Simulation summary

Q: What does r2SCAN give for YP5O14 in C2/c (at a temperature of 600 K)?
A: The lattice thermal conductivity along the a axis within a single 100 nm grain is 1.3 W/m·K, the lattice thermal conductivity along the b axis within a single 100 nm grain is 1.3 W/m·K and the phonon thermal conductivity in the c direction inside one 100 nm grain is 1.1 W/m·K.

Q: What does r²SCAN+rVV10 give for MgGaAlTe2Se2 in P1 (at 300 K)?
A: The lattice thermal conductivity along the a axis within a single 100 nm grain is 2.7 W/m·K, the lattice thermal conductivity along the b axis within a single 100 nm grain is 2.8 W/m·K and the phonon thermal conductivity in the c direction inside one 100 nm grain is 3.6 W/m·K.

Task: estimate the r2SCAN result for CuBe2GaS4 in I-42m (at 300 K).
Answer: lattice thermal conductivity along the a axis within a single 100 nm grain 9.8 W/m·K, lattice thermal conductivity along the b axis within a single 100 nm grain 9.8 W/m·K and phonon thermal conductivity in the c direction inside one 100 nm grain 5.6 W/m·K

Q: What does r2SCAN give for Sr3WO6 in R-3 (at a temperature of 600 K)?
A: The lattice thermal conductivity along the a axis within a single 100 nm grain is 2.2 W/m·K, the lattice thermal conductivity along the b axis within a single 100 nm grain is 2.2 W/m·K and the phonon thermal conductivity in the c direction inside one 100 nm grain is 1.9 W/m·K.

Q: What does r²SCAN+U give for MnPdTeO6 in P-31c (at 600 K)?
A: The lattice thermal conductivity along the a axis within a single 100 nm grain is 5.5 W/m·K, the lattice thermal conductivity along the b axis within a single 100 nm grain is 5.5 W/m·K and the phonon thermal conductivity in the c direction inside one 100 nm grain is 2.2 W/m·K.

Q: What does r²SCAN+rVV10 give for BaLaCuS3 in Pnma (at a temperature of 300 K)?
A: The lattice thermal conductivity along the a axis within a single 100 nm grain is 1.2 W/m·K, the lattice thermal conductivity along the b axis within a single 100 nm grain is 2.2 W/m·K and the phonon thermal conductivity in the c direction inside one 100 nm grain is 1.0 W/m·K.

Task: estimate the r²SCAN+rVV10 result for SrGaAs in Pnma (at 300 K) (remark: metallic, and in good metals electrons carry most of the heat; the lattice part leaves out scattering by electrons, so may be too high).
Answer: lattice thermal conductivity along the a axis within a single 100 nm grain 2.2 W/m·K, lattice thermal conductivity along the b axis within a single 100 nm grain 3.2 W/m·K and phonon thermal conductivity in the c direction inside one 100 nm grain 1.6 W/m·K

Task: estimate the r2SCAN result for Y3O3S in R-3 (at a temperature of 300 K).
Answer: lattice thermal conductivity along the a axis within a single 100 nm grain 8.2 W/m·K, lattice thermal conductivity along the b axis within a single 100 nm grain 8.2 W/m·K and phonon thermal conductivity in the c direction inside one 100 nm grain 4.1 W/m·K

Q: What does r2SCAN give for Y3CuSnS7 in P63 (at a temperature of 600 K)?
A: The lattice thermal conductivity along the a axis within a single 100 nm grain is 0.64 W/m·K, the lattice thermal conductivity along the b axis within a single 100 nm grain is 0.64 W/m·K and the phonon thermal conductivity in the c direction inside one 100 nm grain is 0.71 W/m·K.

Q: What does r2SCAN give for YBi2InO6 in P21/c (at a temperature of 600 K)?
A: The lattice thermal conductivity along the a axis within a single 100 nm grain is 1.7 W/m·K, the lattice thermal conductivity along the b axis within a single 100 nm grain is 1.6 W/m·K and the phonon thermal conductivity in the c direction inside one 100 nm grain is 1.7 W/m·K.

Q: What does r²SCAN+U give for MnFeGaO4 in Imma (at a temperature of 300 K)?
A: The lattice thermal conductivity along the a axis within a single 100 nm grain is 7.6 W/m·K, the lattice thermal conductivity along the b axis within a single 100 nm grain is 7.4 W/m·K and the phonon thermal conductivity in the c direction inside one 100 nm grain is 7.3 W/m·K.

Q: What does r²SCAN+U give for Ba8V7O22 in C2/m (at a temperature of 600 K)?
A: The lattice thermal conductivity along the a axis within a single 100 nm grain is 0.99 W/m·K, the lattice thermal conductivity along the b axis within a single 100 nm grain is 1.1 W/m·K and the phonon thermal conductivity in the c direction inside one 100 nm grain is 0.87 W/m·K.

Task: estimate the r²SCAN+rVV10 result for BaGa2Se4 in Cccm (at 300 K).
Answer: lattice thermal conductivity along the a axis within a single 100 nm grain 2.9 W/m·K, lattice thermal conductivity along the b axis within a single 100 nm grain 1.4 W/m·K and phonon thermal conductivity in the c direction inside one 100 nm grain 1.0 W/m·K

Task: estimate the r2SCAN result for TiRhSn in Cm (at a temperature of 300 K).
Answer: lattice thermal conductivity along the a axis within a single 100 nm grain 4.9 W/m·K, lattice thermal conductivity along the b axis within a single 100 nm grain 5.8 W/m·K and phonon thermal conductivity in the c direction inside one 100 nm grain 3.7 W/m·K

Q: What does r²SCAN+rVV10 give for KAs4O6Br in P6/mmm (at 300 K)?
A: The lattice thermal conductivity along the a axis within a single 100 nm grain is 4.6 W/m·K, the lattice thermal conductivity along the b axis within a single 100 nm grain is 4.6 W/m·K and the phonon thermal conductivity in the c direction inside one 100 nm grain is 0.54 W/m·K.

Task: estimate the r²SCAN+rVV10 result for K3Y2ScS6 in C2/m (at 300 K).
Answer: lattice thermal conductivity along the a axis within a single 100 nm grain 3.5 W/m·K, lattice thermal conductivity along the b axis within a single 100 nm grain 3.3 W/m·K and phonon thermal conductivity in the c direction inside one 100 nm grain 2.1 W/m·K

Task: estimate the r2SCAN result for TbBS3 in Pna21 (at a temperature of 600 K).
Answer: lattice thermal conductivity along the a axis within a single 100 nm grain 0.94 W/m·K, lattice thermal conductivity along the b axis within a single 100 nm grain 0.80 W/m·K and phonon thermal conductivity in the c direction inside one 100 nm grain 1.0 W/m·K

Q: What does r2SCAN give for Sr2P2S6 in P21/c (at a temperature of 600 K)?
A: The lattice thermal conductivity along the a axis within a single 100 nm grain is 0.70 W/m·K, the lattice thermal conductivity along the b axis within a single 100 nm grain is 0.72 W/m·K and the phonon thermal conductivity in the c direction inside one 100 nm grain is 0.86 W/m·K.

Q: What does r²SCAN+U give for Mn3Cr3O8 in C2/m (at a temperature of 300 K)?
A: The lattice thermal conductivity along the a axis within a single 100 nm grain is 11 W/m·K, the lattice thermal conductivity along the b axis within a single 100 nm grain is 11 W/m·K and the phonon thermal conductivity in the c direction inside one 100 nm grain is 11 W/m·K.

Q: What does r2SCAN give for ordered YAgSe0.5S1.5 in Cm (at a temperature of 300 K)?
A: The lattice thermal conductivity along the a axis within a single 100 nm grain is 1.2 W/m·K, the lattice thermal conductivity along the b axis within a single 100 nm grain is 1.2 W/m·K and the phonon thermal conductivity in the c direction inside one 100 nm grain is 1.1 W/m·K.

Q: What does r2SCAN give for SmCuO2 in R-3m (at 600 K)?
A: The lattice thermal conductivity along the a axis within a single 100 nm grain is 3.1 W/m·K, the lattice thermal conductivity along the b axis within a single 100 nm grain is 3.1 W/m·K and the phonon thermal conductivity in the c direction inside one 100 nm grain is 3.2 W/m·K.

Q: What does r2SCAN give for Sc2Se3 in Immm (at 600 K)?
A: The lattice thermal conductivity along the a axis within a single 100 nm grain is 3.1 W/m·K, the lattice thermal conductivity along the b axis within a single 100 nm grain is 2.9 W/m·K and the phonon thermal conductivity in the c direction inside one 100 nm grain is 1.4 W/m·K.

Task: estimate the r2SCAN result for Sr2PdIrO6 in C2/m (at a temperature of 300 K).
Answer: lattice thermal conductivity along the a axis within a single 100 nm grain 2.9 W/m·K, lattice thermal conductivity along the b axis within a single 100 nm grain 4.2 W/m·K and phonon thermal conductivity in the c direction inside one 100 nm grain 5.0 W/m·K

Task: estimate the r2SCAN result for Sr4HfO6 in R-3c (at a temperature of 300 K).
Answer: lattice thermal conductivity along the a axis within a single 100 nm grain 2.0 W/m·K, lattice thermal conductivity along the b axis within a single 100 nm grain 2.0 W/m·K and phonon thermal conductivity in the c direction inside one 100 nm grain 3.0 W/m·K